Computed values

1. diamond-cubic germanium, H-vacancy pair (Hᵢ–Vac_Ge), at the measured lattice, charge 0, spin 1/2, about Cs symmetry, nucleus: Ge with 3 Ge at 2.46 to 2.55 Å and 1 H at 2.72 Å, 3.57 Å from the atom with the most spin, mean of 2 alike: DD-PBE0 on HSE06 geometries (remark: probably depends on the cell's size; sensitive to the k-mesh; the isotropic part lacks core polarization) isotropic hyperfine coupling A_iso of the ⁷³Ge nucleus -27.7 MHz, ⁷³Ge axial hyperfine parameter b (defined by A∥ = a + 2b) -1.81 MHz
2. hexagonal germanium(IV) oxide, Y replacing Ge (Y_Ge), charge 0, spin 1/2, about C1 symmetry, nucleus: Ge with 4 O at 1.73 to 1.74 Å, 4.43 Å from the atom with the most spin: r2SCAN on HSE06 geometries (remark: a lower, rearranged state exists; the isotropic part lacks core polarization) isotropic hyperfine coupling A_iso of the ⁷³Ge nucleus 1.04 MHz, ⁷³Ge axial hyperfine parameter b (defined by A∥ = a + 2b) -0.02 MHz